CeB2C2 (P4/mbm, no. 127), point defect Ni_i by DFT-r2SCAN → Ni binding energy (one added atom) -0.64 eV, relaxation volume of one Ni interstitial 3.6 Å3, Ni-induced change in net cell magnetic moment (one atom added) 0.00 Bohr magnetons